Simulation summary

Task: estimate the the study of a defect (r2SCAN, against HSE06's band edges) result for P substituting for Mo in MoCu2O4 (space group No. 70).
Answer: defect formation energy (DFE) with E_F at the center of the band gap, under defect-favoring growth conditions 0.13 eV

Task: estimate the the study of a defect (r2SCAN, against HSE06's band edges) result for Sb substituting for Hf in Hf2CN4 (space group No. 164).
Answer: defect formation energy (DFE) with E_F at the center of the band gap, under defect-favoring growth conditions 2.33 eV

Task: estimate the the study of a defect (r2SCAN, against HSE06's band edges, with one trapped carrier's self-interaction removed) result for interstitial Cu in Mg2SeS (space group P-4m2).
Answer: defect formation energy (DFE) with E_F at the center of the band gap, under defect-favoring growth conditions 0.86 eV and midgap interstitial formation energy E_form relative to the elemental phase 0.86 eV

Task: estimate the the study of a defect (r2SCAN, against HSE06's band edges, with one trapped carrier's self-interaction removed) result for Sb substituting for Te in TeSO4 (space group No. 9).
Answer: defect formation energy (DFE) with E_F at the center of the band gap, under defect-favoring growth conditions 0.21 eV

Q: What does the study of a defect (r2SCAN, against HSE06's band edges) give for interstitial Be in Sc2Se3 (space group Fddd)?
A: The defect formation energy (DFE) with E_F at the center of the band gap, under defect-favoring growth conditions is -0.02 eV and the midgap interstitial formation energy E_form relative to the elemental phase is -0.04 eV.

Q: What does the study of a defect (r2SCAN, against HSE06's band edges) give for Cu in an interstitial position in Ag3SbS4 (space group No. 31)?
A: The defect formation energy (DFE) with E_F at the center of the band gap, under defect-favoring growth conditions is 0.72 eV and the midgap interstitial formation energy E_form relative to the elemental phase is 0.12 eV.

Task: estimate the the study of a defect (r2SCAN, against HSE06's band edges) result for Pt substituting for Ti in Ti3HfO8 (space group No. 13).
Answer: defect formation energy (DFE) with E_F at the center of the band gap, under defect-favoring growth conditions 0.65 eV and E_form (lowest-energy defect site, midgap E_F, growth conditions favouring the defect) 0.65 eV

Q: What does the study of a defect (r2SCAN, against HSE06's band edges) give for S vacancy in AgPtSbS2 (space group Cmc21)?
A: The defect formation energy (DFE) with E_F at the center of the band gap, under defect-favoring growth conditions is 1.12 eV.

Q: What does the study of a defect (r2SCAN, against HSE06's band edges) give for Ir substituting for Ge in Ge3Si13 (space group No. 1)?
A: The defect formation energy (DFE) with E_F at the center of the band gap, under defect-favoring growth conditions is 2.10 eV.

Q: What does the study of a defect (r2SCAN, against HSE06's band edges) give for Ga on Ti's site in BaTi5O11 (space group P21/c)?
A: The defect formation energy (DFE) with E_F at the center of the band gap, under defect-favoring growth conditions is 0.96 eV.

Task: estimate the the study of a defect (r2SCAN+rVV10, against HSE06's band edges, with one trapped carrier's self-interaction removed) result for Tl substituting for Cd in AlCdAsSe (space group No. 160).
Answer: defect formation energy (DFE) with E_F at the center of the band gap, under defect-favoring growth conditions 0.89 eV

Task: estimate the the study of a defect (r2SCAN, against HSE06's band edges) result for interstitial Au in monoclinic HfO2 (space group P21/c).
Answer: defect formation energy (DFE) with E_F at the center of the band gap, under defect-favoring growth conditions 5.86 eV and formation energy of interstitial Au at mid-gap, referenced to elemental Au 5.86 eV

Q: What does the study of a defect (r2SCAN, against HSE06's band edges) give for interstitial F in Cu2In2SeS3 (space group C2)?
A: The defect formation energy (DFE) with E_F at the center of the band gap, under defect-favoring growth conditions is 0.88 eV and the midgap interstitial formation energy E_form relative to the elemental phase is -2.27 eV.

Task: estimate the the study of a defect (r2SCAN, against HSE06's band edges) result for Li in an interstitial position in Ga8SbAs7 (space group No. 216).
Answer: defect formation energy (DFE) with E_F at the center of the band gap, under defect-favoring growth conditions 0.43 eV and midgap interstitial formation energy E_form relative to the elemental phase -0.44 eV

Q: What does the study of a defect (r2SCAN+rVV10, against HSE06's band edges) give for Ti substituting for Ag in Ga2InAg3Se6 (space group No. 82)?
A: The defect formation energy (DFE) with E_F at the center of the band gap, under defect-favoring growth conditions is 1.65 eV.

Q: What does the study of a defect (r2SCAN, against HSE06's band edges) give for Ga substituting for Si in ZnCdSi2P4 (space group No. 82)?
A: The defect formation energy (DFE) with E_F at the center of the band gap, under defect-favoring growth conditions is 0.37 eV and the E_form (lowest-energy defect site, midgap E_F, growth conditions favouring the defect) is 0.22 eV.